Calculated properties

crystal; space group; system; theory; remark; substitution energy [eV]
B1 MgSe; -; tin on the selenium site (Sn_Se), 1 in 27; AM05; doubtful: it includes the strain energy of another functional's geometry; 4.56
Ti3IrPdIn3; P-6; Zr substituting for Ti, 1 in 9; r²SCAN; -; -0.33
Ba5La3S8; R-3m; Cs substituting for Ba (site 2 of 3), 1 in 10; PET-OMAD-S (machine-learned potential); -; 1.71
Cd6SSe2Te3; Cm; Hg substituting for Cd (site 5 of 6), 1 in 18; PBEsol+D3(BJ); doubtful: it includes the strain energy of another functional's geometry; 0.62
tetragonal BaRh2GaAs (barium rhodium gallium arsenide); I4mm, #107; tin on the gallium site (Sn_Ga), 1 in 5; GGA-PBEsol; -; 0.39
wolframite-type TaGaO4; -; palladium on the tantalum site (Pd_Ta), 1 in 4; r²SCAN; -; 10.93
hexagonal Nb2Fe3Co intermetallic; P63/mmc, #194; copper on the iron site (Cu_Fe), 1 in 18; r2SCAN+rVV10; doubtful: it includes the strain energy of another functional's geometry; 0.44
cubic TaCr2 intermetallic; Fd-3m, #227; molybdenum on the tantalum site (Mo_Ta), 1 in 8; HSE; -; 1.01